tetragonal NbSiAs (space group #129); DFT-r2SCAN; interband ε2 (3 eV) 25; interband ε2 (5 eV) 18